compound & space group & method & result \\
\hline
ScRuIrGa & F-43m & r²SCAN & total DOS at the Fermi energy calculated with SOC 0.70 per eV per atom \\
Y$_2$Zn$_6$Sn$_3$ & No. 189 & r²SCAN & total DOS at the Fermi energy calculated with SOC 0.20 per eV per atom \\
Ca$_2$Pd$_5$Sn & No. 107 & r²SCAN & total DOS at the Fermi energy calculated with SOC 0.25 per eV per atom \\
La5Si2Bi & I4/mcm & r²SCAN & total DOS at the Fermi energy calculated with SOC 0.95 per eV per atom \\
HfTiZn$_2$ & No. 123 & r²SCAN & total DOS at the Fermi energy calculated with SOC 0.43 per eV per atom; spin-orbit-corrected cohesive energy E$_{coh}$ 3.62 eV atom⁻¹ \\
Sc$_2$IrPtIn$_4$ & No. 38 & r²SCAN & total DOS at the Fermi energy calculated with SOC 0.43 per eV per atom \\
Au8Sn3Bi3 & C2/m & r²SCAN & total DOS at the Fermi energy calculated with SOC 0.39 per eV per atom \\
Sr$_2$PtCu$_3$Ge$_4$ & No. 115 & r²SCAN & total DOS at the Fermi energy calculated with SOC 0.44 per eV per atom \\